Computed values

formula, space group, case, functional, remark, result
Mg2Cd3S5, R-3m, "(11-20) facet, slab thickness = 7.5 Å", GGA-PBEsol, -, surface energy γ 0.76 J/m^2
LaCN2F, P21/m, "(1 1 0) facet, slab thickness = 6.3 Å", r2SCAN+rVV10, "doubtful: the cells may differ in a second way, such as a distortion that only some of them made, so their differences needn't come from the stated change", E_vac − E_CBM 1.72 eV
Ba3Pd7In2, C2/m, "(1 0 0) facet, slab thickness = 14.0 Å", r2SCAN meta-GGA, -, work function Φ 3.25 eV
Mg6S5Se, C2/m, "(0 1 0) facet, slab thickness = 11.1 Å", SevenNet-0+D3(BJ) (machine-learned potential), -, surface energy γ 1.30 J/m^2
La3FeC3, Cmcm, "(0 0 1) facet, slab thickness = 8.2 Å", GGA-PBEsol, -, D(E) averaged from about 0.2 eV below to about 0.2 eV above EF 0.696 states/eV per atom; spin polarisation in the vicinity of the Fermi level 14.12 %; largest atomic spin magnetic moment 0.832 Bohr magnetons
In7Sn5, Pmm2, -, r2SCAN meta-GGA, -, D(E) averaged from about 0.4 eV below to about 0.4 eV above EF 0.439 states/eV per atom
PbCd5S6, Pm, "neutral missing S atom (site 4 of 6), relative to the pure elements, supercell of 24 atoms", HSE06 hybrid DFT, doubtful: it includes the strain energy of another functional's geometry, E_f 3.05 eV
Ga5P4Sb, Cm, "(0 1 0) facet, slab thickness = 3.9 Å", HSE06 hybrid DFT, -, calculated direct band gap 2.529 eV
FeAs4, C2/m, "(0 0 1) facet, slab thickness = 4.6 Å", HSE06 hybrid DFT, -, D(E) averaged from about 0.2 eV below to about 0.2 eV above EF 0.183 states/eV per atom; spin polarisation in the vicinity of the Fermi level 62.02 %; largest atomic spin magnetic moment 2.277 Bohr magnetons
α-BaCu2Se2, -, "(0 0 1) facet, slab thickness = 21.3 Å", AM05, -, VBM depth below vacuum 2.55 eV
Ta3W4, I4/mmm, "(001) surface, 11.3 Å film", r2SCAN meta-GGA, -, work function Φ 4.14 eV
Ta3Al2, P4/mbm, -, PET-OMAD-S (machine-learned potential), -, B0 170 GPa
BaCuBiSe3, P21/m, "(0 1 0) facet, slab thickness = 8.3 Å", r2SCAN meta-GGA, -, VBM depth below vacuum 4.43 eV
Ga2AlN2P, Imm2, "(1 0 0) facet, slab thickness = 10.2 Å", HISS, -, VBM depth below vacuum 6.33 eV
Ag4Zn5, I4/mmm, "(1 0 0) facet, slab thickness = 16.5 Å", r2SCAN meta-GGA, -, D(E) averaged from about 0.2 eV below to about 0.2 eV above EF 0.296 states/eV per atom
Ti2GeO6, P42/mnm, "(0 0 1) facet, slab thickness = 4.4 Å", HISS, -, calculated band gap Eg 3.67 eV
MgCd3Se2Te2, P3m1, "neutral missing Mg atom (next to 3 Se and 1 Te), relative to the pure elements, supercell of 48 atoms", GGA-PBEsol, -, E_f 4.31 eV
Ba4ZnAl, P4/mmm, "neutral interstitial Al, supercell size: 24 atoms", HSE06 hybrid DFT, -, D(E) averaged from about 0.4 eV below to about 0.4 eV above EF 0.759 states/eV per atom
WCo8, I4/mmm, "(001) surface, 7.0 Å film", HSEsol, -, net magnetic moment μ 1.46 μB per atom
RbLiCd3O4, Cm, -, GGA-PBEsol, -, B0 74 GPa
Nb3Mo5, Im-3m, "Ti dopant on a Nb site, site fraction 1/12", r2SCAN meta-GGA, -, energy of substitution -0.06 eV
Ca2Pt2GaSn3, Cm, "neutral Ga-on-Pt antisite (next to 3 Ca, 2 Ga and 4 Sn), 32-atom cell, from the pure elements", AM05, doubtful: it includes the strain energy of another functional's geometry, E_f 1.57 eV
calcium hexafluorotitanate, Fm-3m, "(0 0 1) facet, slab thickness = 8.2 Å", HISS, -, VBM depth below vacuum 12.10 eV
Co6Al5Ge, Cmmm, "(0 1 0) facet, slab thickness = 6.0 Å", GGA-PBEsol, -, net magnetic moment μ 0.00 μB per atom
Sc6In2O, Fm-3m, "(1 1 1) facet, slab thickness = 5.1 Å", r2SCAN+D3(BJ), -, D(E) averaged from about 0.2 eV below to about 0.2 eV above EF 1.218 states/eV per atom
Ti5Mo3N4, Pmm2, "neutral missing Ti atom (site 2 of 5), relative to the pure elements, supercell of 24 atoms", MACE-MPA-0 (machine-learned potential), -, E_f 3.53 eV
Ta3WCu4Al4, Cm, "Hf dopant on a Ta site (next to 7 Al, 5 Cu, 1 Ta and 3 W), site fraction 1/9", r2SCAN+SOC, -, D(E) averaged from about 0.4 eV below to about 0.4 eV above EF 0.429 states/eV per atom
Ni4Au2Sn7, C2/m, "(0 0 1) facet, slab thickness = 8.2 Å", r2SCAN+rVV10, -, D(E) averaged from about 0.2 eV below to about 0.2 eV above EF 0.576 states/eV per atom
Ta3WMo, C2/m, "(1 1 0) facet, slab thickness = 8.6 Å", r2SCAN+SOC, -, work function Φ 4.30 eV
HfTa2Nb5N8, P1, "neutral antisite Nb on the Ta sublattice (site 1 of 2), relative to the pure elements, supercell of 32 atoms", GAM, doubtful: it includes the strain energy of another functional's geometry, E_f -0.29 eV
MgIrPtZn, F-43m, "Pd substituting for Pt, 1 in 8", r2SCAN meta-GGA, -, D(E) averaged from about 0.4 eV below to about 0.4 eV above EF 0.279 states/eV per atom
LiZnCl3, C2/m, -, optPBE-vdW, -, calculated band gap Eg 4.40 eV